DFT results

With PBEsol, we obtain for CrSO$_6$ [P4mm] a ρ of 2.889 g/cc, a mean NN distance of 1.556 Å, a lattice parameter along the a axis of 4.645 Å, a lattice constant c of 4.797 Å and a S-site bond length averaged over the 6 nearest neighbours of 1.867 Å.

With PBEsol, we obtain for Fe$_6$CoPd [Amm2] a ρ of 8.868 g/cc, a mean NN distance of 2.445 Å, a lattice parameter along the a axis of 4.017 Å, a b-axis length of 5.771 Å, a lattice constant c of 8.085 Å and a Pd-site bond length averaged over the 8 nearest neighbours of 2.508 Å.

With PBE, we obtain for AgCuPdSn [F$\bar{4}$3m] a ρ of 9.816 g/cc, a mean NN distance of 2.793 Å, a lattice parameter along the a axis of 6.450 Å and a Pd-site bond length averaged over the 8 nearest neighbours of 2.793 Å.

Calculations on Ba2RuNbO6 [P4/mmm] with PBEsol yield a ρ of 7.178 g/cc, a mean NN distance of 2.148 Å, a lattice parameter along the a axis of 4.042 Å, a lattice constant c of 7.994 Å and a Ru-site bond length averaged over the 6 nearest neighbours of 2.027 Å.